O-vacancy–Cl complex near the SiO2/Si0.75Ge0.25(001) interface (Si0.75Ge0.25 strained to Si), 0.3 Å from interface 1 on the Si0.75Ge0.25 side | r2SCAN (remark: one site in one model; not checked against measurements) | passivation reaction energy Er (products minus reactants) using Cl2 molecules as the reference, with the Fermi level halfway between the Si0.75Ge0.25 band edges: -1.42 eV | ΔEr of passivation by HCl releasing 1/2 H2 (ΔEr < 0 exothermic), EF = midgap of Si0.75Ge0.25: -0.45 eV